GGA-PBEsol gives an added oxygen atom in amorphous VN (begun with parallel moments, in one cell, at the most stable site, with nearby atoms V 1.94, V 1.99, V 2.07, V 2.29 Å away) (remark: the magnetic state may change with the impurity at a site; a most stable site has a host atom moved to another place, and a lower one may have been missed; a learned potential made the glass) a change in the cell's magnetic moment on adding O of -0.15 μ_B.